InGaZnO4 with an amorphous structure, In atom (bonded to 4 O at 2.00 to 2.22 Å), pristine, quenched model 8 | r2SCAN (remark: such values missed their lab check, which had only other elements; a learned potential made the glass) | quadrupole coupling constant C_Q of ¹¹⁵In: -340 MHz | EFG asymmetry parameter η: 0.55